Computed values

BaMg4GeSi2 in P4/mmm by DFT-PBEsol -> bulk modulus K 53 GPa
LiAg2Al in Fm-3m, on the lattice of YAg2Al by DFT (r2SCAN) -> nearest-neighbor distance averaged over all atoms 2.945 angstrom, ⟨d⟩ from the Li site to its 8 NNs 2.945 angstrom
MoRuIrO6 in P3m1 by DFT-PBEsol -> density of states within about 0.2 eV of the Fermi energy 0.291 states/eV per atom, spin polarisation of the electronic states near the Fermi level -5.70 %, Hill-averaged shear modulus GH 97.55 GPa, aggregate Young's modulus Y (VRH) 264.5 GPa, C11 436.1 GPa, C12 268.2 GPa
YZr2NbO8 in I-4 by DFT-PBEsol (remark: without LO-TO splitting) -> highest optical phonon frequency at Γ 771 cm-1
Ba3Ti2O7 in Fmm2, external pressure of 7.5 GPa by hybrid DFT (HSE06) -> calculated smallest direct gap 3.470 eV
CaMg5Sb4 in P-3m1, at the lattice parameters of CaMg5As4 by rSCAN -> calculated smallest direct gap 1.919 eV
ordered In1.5Ga0.5NAs in Cm, biaxially strained by +1% in the (010) plane by revM11 -> calculated smallest direct gap 4.026 eV
PbCd2Te3 in Imm2 by DFT-PBEsol -> electron effective mass m* 0.25 m_0
HfTaNb2C4 in Cmmm by DFT-PBEsol -> frequency of the lowest Γ-point optical mode (negative values denote imaginary frequencies) 99.13 cm-1, e-ph coupling constant 0.660, electron mean free path at 300 K 5.011 nm
InTi2C in R3m by hybrid DFT (HSE06) (remark: without LO-TO splitting) -> highest optical phonon frequency at Γ 651 cm-1
TaWZr2C4 in P2/m, at the lattice parameters of TaWV2C4 by DFT-PBEsol -> density of states within about 0.2 eV of the Fermi energy 0.273 states/eV per atom
Sr2AuO2Br in R-3m by TASK -> electron effective mass m* 0.68 m_0